Calculated properties

ZrTiHf2O8 in P-42m by PBEsol+U (remark: doubtful: the cell and its end members may not have kept one structure) → mixing enthalpy with respect to P-42m Hf3ZrO8 and P-42m Ti3ZrO8 -24.54 meV atom⁻¹